Simulation summary

HSEsol run on Be16 Cd1 Te32 Zn15 [I-4m2] finished: total magnetic moment per atom = 0.00 μ_B/atom
r2SCAN+rVV10 run on Ba2 S2 Se2 Si1 [P2_1/m] finished: total magnetic moment per atom = 0.00 μ_B/atom
DFT (PBEsol) run on C2 Ga1 Zr3 [P6_3/mmc] finished: total magnetic moment per atom = 0.00 μ_B/atom
DFT (r2SCAN) run on C2 V5 [P-1] finished: total magnetic moment per atom = 0.00 μ_B/atom
r2SCAN+rVV10 run on Cu1 In15 P8 Sb8 [C2] finished: total magnetic moment per atom = 0.00 μ_B/atom
DFT (r2SCAN) run on KVOF4 [P21/c] finished: total magnetic moment per atom = 0.00 μ_B/atom
DFT (r2SCAN) run on Ga1 Li2 Ni1 [F-43m] finished: total magnetic moment per atom = 0.00 μ_B/atom
DFT (r2SCAN) run on Ba1 O12 Sr3 Ti4 [I4mm] finished: total magnetic moment per atom = 0.00 μ_B/atom